DFT results

Ba$_{6}$Sb$_{2}$AsSe [No. 14] / r²SCAN+rVV10 / net magnetic moment μ: 0.10 μ_B/atom
Sr$_{2}$CaPtO$_{6}$ [No. 14] / r2SCAN meta-GGA / net magnetic moment μ: 0.20 μ_B/atom
K3Cr(PO4)2 [C2/m] / r²SCAN+U / net magnetic moment μ: 0.00 μ_B/atom
Sc$_{8}$Fe$_{2}$Au [No. 12] / r2SCAN meta-GGA / net magnetic moment μ: 0.00 μ_B/atom
KCeVWO$_{6}$ [No. 8] / r²SCAN+U / net magnetic moment μ: 0.00 μ_B/atom
MoMnGa [No. 107] / r2SCAN meta-GGA / net magnetic moment μ: 0.00 μ_B/atom
CsTi2Cl7 [P21/m] / r²SCAN+U+rVV10 / net magnetic moment μ: 0.00 μ_B/atom
Ca2PbNpO6 [R3] / r2SCAN meta-GGA / net magnetic moment μ: 0.00 μ_B/atom
NaLaCu$_{2}$F$_{8}$ [No. 97] / r²SCAN+U / net magnetic moment μ: 0.00 μ_B/atom
CsNaSbCl$_{6}$ [No. 149] / r²SCAN+rVV10 / net magnetic moment μ: 0.00 μ_B/atom
SnNbI$_{6}$ [No. 12] / r²SCAN+rVV10 / net magnetic moment μ: 0.00 μ_B/atom
YZrS [No. 129] / r2SCAN meta-GGA / net magnetic moment μ: 0.00 μ_B/atom